| compound | symmetry | system | functional | theoretical band gap [eV] |
|---|---|---|---|---|
| Ag2Ni3In | #166 | using the Mg2Ni3In cell parameters | HSE06 | 0.00 |
| SrPdF6 | #225 | biaxially strained by +1% in the (001) plane | HSEsol | 4.63 |
| ordered Ga0.25Al0.75P0.5As0.5 | #38 | at a pressure of 4 GPa | WC | 1.08 |
| TaRh2Ga | P4/mmm | - | HSE06 | 0.00 |